{"formula": "ThOSe", "sg": "P4/nmm, tetragonal", "case": "Th_i center", "xc": "r2SCAN with HSE06 band edges", "remark": "further charges may be stable", "full width at half maximum of the emission band at room temperature for hole capture at charge +3 [eV]": 0.45}
{"formula": "Ba5CaTe6(010) surface", "sg": "C2/m, monoclinic", "case": "outermost layer 2 Ba, subsurface 2 Te", "xc": "r2SCAN+rVV10", "out-of-plane displacement of outer barium atoms (positive away from the slab centre) [angstrom]": -0.17}
{"formula": "KSrF3", "sg": "Pmmn, orthorhombic", "xc": "r2SCAN", "average volume per atom [Å³ per atom]": 18.0}
{"formula": "Hg0.933Ge0.067Te", "sg": "F-43m", "case": "random alloy", "xc": "r2SCAN+rVV10", "formation energy from the elements [eV/atom]": -0.13}
{"formula": "Ba2ErCu4O8", "sg": "Cmmm", "case": "(001) surface, ending in Cu4O6 over Ba2ErO2", "xc": "r2SCAN", "vacuum work function [eV]": 6.08}
{"formula": "C13H11ClCuN3", "sg": "Cmc2_1, orthorhombic", "case": "S_Cl center, chemical potentials set by the host's decomposition products", "xc": "r2SCAN+rVV10 with HSE06 band edges", "remark": "further charges may be stable", "formation energy E_f of the defect with charge 0 for a Fermi level at the top of the valence band [eV]": -0.02, "formation energy E_f of the defect with charge -1 for a Fermi level at the top of the valence band [eV]": 1.69}
{"formula": "Sc2ZrN3", "sg": "P-3m1, trigonal", "case": "neutral Va_N center, 1b position, fractional coordinates (0, 0, 0.5), nitrogen-rich conditions", "xc": "r2SCAN", "defect formation energy (no ionic relaxation) [eV]": 4.72, "net magnetic moment change Δμ [μB]": 0.0}
{"formula": "MgSc2O4(100) surface", "sg": "Fd-3m, cubic", "case": "outermost layer half a layer of Mg, subsurface Sc2O4, from the bulk band edges", "xc": "r2SCAN", "ionization potential (IP) [eV]": 6.16}